Computed values

crystal	space group	system	functional	remark	solute-vacancy binding energy (positive if they attract) [eV]
vanadium aluminium carbide	P63/mmc	vacancy-mediated migration of Sb, on Al's site, paired with a vacancy of Al	PBEsol on r²SCAN geometries	not checked against measurements	0.52
iridium monosilicide	Pnma	vacancy-mediated migration of Ag, on Ir's site, paired with a vacancy of Ir, axes b < a < c	optB86b-vdW on r²SCAN geometries	not checked against measurements	0.05
niobium(III) nitride	P-6m2	vacancy-mediated migration of Fe, on N's site, paired with a vacancy of N	RPBE on r²SCAN geometries	not checked against measurements	1.96
AlIr	Pm-3m	vacancy-mediated migration of Fe, on Ir's site, paired with a vacancy of Ir	DFT (r2SCAN)	not checked against measurements; the ideal crystal is unstable in this method; may not be converged with the cell's size	-0.20
AlSc	Pm-3m	vacancy-mediated migration of La, on Sc's site, paired with a vacancy of Sc	optB86b-vdW on r²SCAN geometries	not checked against measurements; may not be converged with the cell's size	0.23
molybdenum monocarbide	P-6m2	vacancy-mediated migration of Fe, on Mo's site, paired with a vacancy of Mo	optB86b-vdW on r²SCAN geometries	not checked against measurements	0.13
Al3Ru2	I4/mmm	vacancy-mediated migration of Ga, on Al's site, paired with a vacancy of Al	DFT (r2SCAN)	not checked against measurements	0.09
trinickel silicide	Pm-3m	vacancy-mediated migration of Ge, starting from Ge on Ni's site and a vacancy of Ni, whose lowest pair has Ge moved to Si's site	DFT (r2SCAN)	not checked against measurements; the host rearranges differently round the pair and the lone vacancy	0.37
Mo2C	Pbcn	La migration by the vacancy mechanism, on Mo's site, paired with a vacancy of Mo, axes a < c < b	RPBE on r²SCAN geometries	not checked against measurements	2.72
RhAl	Pm-3m	Mg migration by the vacancy mechanism, on Al's site, paired with a vacancy of Al	RPBE on r²SCAN geometries	not checked against measurements	-0.08
nickel monoaluminide	Pm-3m	vacancy-mediated migration of Zr, starting from Zr on Ni's site and a vacancy of Ni, whose lowest pair has Zr moved to Al's site	PBEsol on r²SCAN geometries	not checked against measurements; the host rearranges differently round the pair and the lone vacancy	0.29
AlOs	Pm-3m	vacancy-mediated migration of Ta, on Al's site, paired with a vacancy of Al	optB86b-vdW on r²SCAN geometries	not checked against measurements; in the lowest pair an atom of Os has filled the Al vacancy and left its own site empty	0.02
molybdenum mononitride	Pnma	vacancy-mediated migration of Na, on Mo's site, paired with a vacancy of Mo, axes b < c < a	DFT (r2SCAN)	not checked against measurements; the perfect host can distort, which makes this less sure; a structure wasn't relaxed in its final electronic state	0.22
vanadium(III) nitride	P-6m2	vacancy-mediated migration of Zn, on V's site, paired with a vacancy of V	DFT (r2SCAN)	not checked against measurements; a structure wasn't relaxed in its final electronic state	0.54
ruthenium monoaluminide	Pm-3m	vacancy-mediated migration of Ir, on Al's site, paired with a vacancy of Al	RPBE on r²SCAN geometries	not checked against measurements; the vacancy wasn't relaxed in its final electronic state; in the lowest pair an atom of Ru has filled the Al vacancy and left its own site empty	0.90
dititanium nitride	P42/mnm	vacancy-mediated migration of Rh, on Ti's site, paired with a vacancy of Ti	PBEsol on r²SCAN geometries	not checked against measurements	0.55
Ta2AlC	P63/mmc	Hf migration by the vacancy mechanism, starting from Hf on Al's site and a vacancy of Al, whose lowest pair has Hf moved to Ta's site	PBEsol on r²SCAN geometries	not checked against measurements; the host rearranges differently round the pair and the lone vacancy	0.12
Al3Ni2	P-3m1	vacancy-mediated migration of Cu, on Ni's site, paired with a vacancy of Ni	PBEsol on r²SCAN geometries	not checked against measurements	0.05
titanium diboride	P6/mmm	vacancy-mediated migration of Zn, on Ti's site, paired with a vacancy of Ti	RPBE on r²SCAN geometries	not checked against measurements; may not be converged with the cell's size	-0.06
ruthenium monosilicide	Pm-3m	vacancy-mediated migration of Cu, on Si's site, paired with a vacancy of Si	DFT (r2SCAN)	not checked against measurements; may not be converged with the cell's size	-0.32
TiN	Fm-3m	Ir migration by the vacancy mechanism, on N's site, paired with a vacancy of N	RPBE on r²SCAN geometries	not checked against measurements	0.06
Pd2Si	P-62m	Re migration by the vacancy mechanism, on Pd's site, paired with a vacancy of Pd	RPBE on r²SCAN geometries	not checked against measurements	0.20
Nb4N3	I4/mmm	Mo migration by the vacancy mechanism, on Nb's site, paired with a vacancy of Nb	RPBE on r²SCAN geometries	not checked against measurements	0.00
zirconium(IV) carbide	Fm-3m	vacancy-mediated migration of Hf, on Zr's site, paired with a vacancy of Zr	PBEsol on r²SCAN geometries	not checked against measurements; a lower resting form isn't counted	0.02
HfN	Fm-3m	Ga migration by the vacancy mechanism, on N's site, paired with a vacancy of N	optB86b-vdW on r²SCAN geometries	not checked against measurements	0.24
titanium	P63/mmc	vacancy-mediated migration of Rh, on Ti's site, paired with a vacancy of Ti	PBEsol on r²SCAN geometries	not checked against measurements	0.20
ditantalum carbide	P-3m1	vacancy-mediated migration of Ge, on Ta's site, paired with a vacancy of Ta	DFT (r2SCAN)	not checked against measurements	1.66
gold dialuminide	Fm-3m	vacancy-mediated migration of Ir, on Al's site, paired with a vacancy of Al	DFT (r2SCAN)	not checked against measurements	1.48
tungsten hemicarbide	P-31m	vacancy-mediated migration of Hf, on W's site, paired with a vacancy of W	DFT (r2SCAN)	not checked against measurements	0.10
titanium monosilicide	Pnma	vacancy-mediated migration of Rh, on Si's site, paired with a vacancy of Si, axes b < c < a	RPBE on r²SCAN geometries	not checked against measurements	0.27
RuTi	Pm-3m	vacancy-mediated migration of Fe, on Ti's site, paired with a vacancy of Ti	RPBE on r²SCAN geometries	not checked against measurements	-0.14
MoP	P-6m2	K migration by the vacancy mechanism, on Mo's site, paired with a vacancy of Mo	RPBE on r²SCAN geometries	not checked against measurements; a structure wasn't relaxed in its final electronic state	0.44